Simulation summary

[r2SCAN+U+rVV10] triclinic Fe₂BaKBr₈ (P1): magnetization M = 0.0 μB/atom
[r²SCAN] La3CoInS7 (P63): magnetization M = 0.0 μB/atom
[r2SCAN + spin-orbit coupling] orthorhombic Ga₅Co₃Y₂ (Ibam): Y orbital moment for magnetization along the c axis = 0.003 Bohr magnetons, orbital magnetic moment of yttrium with spins along the a axis = -0.004 Bohr magnetons
[r2SCAN+rVV10] orthorhombic AlLa₂Te (Cmcm): DOS at the Fermi level = 0.39 per eV per atom, band value of the electronic specific heat coefficient = 3.72 mJ/(mol K²)
[r²SCAN] monoclinic Pt₂Ni₅ (C2/c): EFG tensor eigenvalue Vzz for Pt = 2.80 ×10²¹ V/m², Pt quadrupolar asymmetry parameter ηQ = 0.69
[r²SCAN] NiV2S4 (C2/m), neutral V vacancy, V-rich (remark: ends as Ni on V's site, 4.4 Å from a vacancy of Ni): Δμ_tot = -1 Bohr magnetons
[r²SCAN] cubic RhMnCrSi (F-43m): universal elastic anisotropy index = 1.1
[r²SCAN] tetragonal AlPt₂MgSr (I-4m2): EFG tensor eigenvalue Vzz for Pt = -20.7 ×10²¹ V/m², Pt quadrupolar asymmetry parameter ηQ = 0.70